Calculated properties

HSE06@PBE run on Y2GaAlN4 [P3m1], at 3 GPa finished: calculated energy gap = 2.3 eV
DFT-PBE run on GaAlNP [Pmm2, no. 25], ε_[100] = +0.5%, uniaxial finished: cell length a = 3.527 Å, lattice parameter b = 3.573 Å, unit-cell edge length c = 4.934 Å, density ρ = 3.783 g/cm^3, mean nearest-neighbour distance = 2.087 Å, shortest center-to-vertex distance in the N coordination polyhedron = 1.980 Å